Q: What does PET-OMAD-S (machine-learned potential) give for CaCuPtGe2 (100) (#119) (6.3 Å film)?
A: The surface energy is 1.01 J/m².

Q: What does SevenNet-l3i5 (machine-learned potential) give for BaMnP (100) (#129) (3.8 Å film)?
A: The surface energy is 0.65 J/m².

Task: estimate the PBEsol result for Sc6Sn2Si (10-10) (#189) (13.3 Å film).
Answer: surface energy 1.43 J/m²

Q: What does r²SCAN give for the (10-11) surface of LaLuO3 (R-3) (9.6 Å film)?
A: The surface energy is 1.35 J/m².

Task: estimate the HSE06 result for RuCo4Ni3 (110) (#25) (10.1 Å film) (remark: doubtful: it includes the strain energy of another functional's geometry).
Answer: surface energy 1.70 J/m²

Task: estimate the r2SCAN+SOC result for TaNb2Ge2 (100) (#127) (3.4 Å film) (remark: doubtful: it includes the strain energy of another functional's geometry).
Answer: surface energy 2.42 J/m²

Task: estimate the WC result for ordered Mg0.4Zn0.6Se0.8Te0.2 (11-20) (#160) (8.2 Å film) (remark: doubtful: it includes the strain energy of another functional's geometry).
Answer: surface energy 0.40 J/m²

Q: What does PBEsol give for the (100) surface of Cd5S3SeTe (Imm2) (4.3 Å film)?
A: The surface energy is 0.30 J/m².

Task: estimate the PBEsol result for La2AgCu (110) (#123) (13.1 Å film).
Answer: surface energy 0.90 J/m²

Task: estimate the PBEsol result for the (110) surface of TiVFeCo (F-43m) (8.2 Å film).
Answer: surface energy 2.33 J/m²

Q: What does LDA give for ordered Cd0.2Hg0.8S0.2Se0.8 (100) (#119) (4.3 Å film) (remark: doubtful: it includes the strain energy of another functional's geometry)?
A: The surface energy is 0.28 J/m².

Q: What does PBEsol give for the (100) surface of YInGaN3 (P21) (10.6 Å film)?
A: The surface energy is 1.57 J/m².